First-principles data

With r2SCAN+rVV10, we obtain for orthorhombic perovskite-type LaGaO3 (100) with a Cu (111) overlayer an interfacial distance of 1.64 angstrom.

With r2SCAN+rVV10, we obtain for rutile-type MgF2 (100) with an Ag (001) overlayer an interfacial distance of 2.56 angstrom.

Calculations on ZrO2 (110) (polar orthorhombic hafnia type) with a Cr (110) overlayer with r2SCAN+rVV10 yield an interfacial distance of 1.40 angstrom.

With r2SCAN+rVV10, we obtain for tugarinovite-type MoO2 (100) with a Co (0001) overlayer an interfacial distance of 1.66 angstrom.

With r2SCAN+rVV10, we obtain for FeB-type TiSi (210) with a Ta (110) overlayer an interfacial distance of 1.95 angstrom.

Calculations on TaN (110) (rock salt type) with a Sc (0001) overlayer with r2SCAN+rVV10 yield an interfacial distance of 1.66 angstrom.

With r2SCAN+rVV10, we obtain for zircon-type ZrSiO4 (101) with a CuAu (101) overlayer an interfacial distance of 2.28 angstrom.

Calculations on scheelite-type PbWO4 (101) with an Ir (001) overlayer with r2SCAN+rVV10 yield an interfacial distance of 2.14 angstrom.

Calculations on Ag(111) on LaAlO3(11−20) (rhombohedral perovskite structure) with r2SCAN+rVV10 yield an interfacial distance of 2.24 angstrom.

With r2SCAN+rVV10, we obtain for olivine-type BeAl2O4 (101) with a Ni (111) overlayer an interfacial distance of 1.44 angstrom.

With r2SCAN+rVV10, we obtain for Re(0001) on MgO(110) (rock salt structure) an interfacial distance of 2.26 angstrom.

Calculations on RuAl(110) on PtCoO2(01−12) (delafossite structure) with r2SCAN+rVV10 yield an interfacial distance of 1.72 angstrom.

With r2SCAN+rVV10, we obtain for FeB-type HfSi (210) with a Pt (111) overlayer an interfacial distance of 1.62 angstrom.

Calculations on HfO2 (210) (polar orthorhombic hafnia type) with a Fe (110) overlayer with r2SCAN+rVV10 yield an interfacial distance of 1.54 angstrom.

Calculations on Pt(001) on BN(110) (zinc blende structure) with r2SCAN+rVV10 yield an interfacial distance of 1.89 angstrom.

Calculations on olivine-type BeAl2O4 (101) with a Bi (0001) overlayer with r2SCAN+rVV10 yield an interfacial distance of 2.01 angstrom.

With r2SCAN+rVV10, we obtain for Fe(110) on Hf-ended SrHfO3(010) (orthorhombic perovskite structure) an interfacial distance of 2.02 angstrom.

Calculations on rock salt-type NaCl (110) with a Pt (111) overlayer with r2SCAN+rVV10 yield an interfacial distance of 2.63 angstrom.

With r2SCAN+rVV10, we obtain for S-terminated 211 MAX-type Ti2SC (0001) with a Pd (111) overlayer an interfacial distance of 2.03 angstrom.

With r2SCAN+rVV10, we obtain for molybdite-type MoO3 (100) with a Pd (001) overlayer an interfacial distance of 1.80 angstrom.

Calculations on Pt(111) on MoSi2(001) (molybdenum disilicide structure) with r2SCAN+rVV10 yield an interfacial distance of 1.87 angstrom.

With r2SCAN+rVV10, we obtain for FeB-type TiSi (210) with a Ca (111) overlayer an interfacial distance of 2.20 angstrom.

With r2SCAN+rVV10, we obtain for Pd(001) on SiO2(100) (rutile structure) an interfacial distance of 2.45 angstrom.

Calculations on rhombohedral perovskite-type LaAlO3 (10−14) with a Fe (110) overlayer with r2SCAN+rVV10 yield an interfacial distance of 1.56 angstrom.